Computed values

* Sc₆O₅ (C2/m, monoclinic): r²SCAN crystal density 4.37 g/cm3, energy relative to the most stable decomposition products 72 meV per atom, E_coh 6.34 eV/atom, Fermi-level density of states 0.47 per eV per atom
* TlRhTe₂ (P3̄m1, trigonal): r²SCAN+rVV10 bulk modulus B 54 GPa